Calculated properties

crystal	system	method	minimum bond distance r(Ta–O_lig) [Å]	longest bond length from Ta to the ligand's O [Å]	shortest tantalum–water bond length [Å]	longest Ta–OH2 bond length [Å]
[Ta(O2)3(H2O)2]⁻ in aqueous solution	distorted dodecahedral, singlet, ligand bound by 6 O; ligand, in any protonation state: peroxide	B3LYP-D4/C-PCM with no outer waters	1.993	2.013	2.243	2.334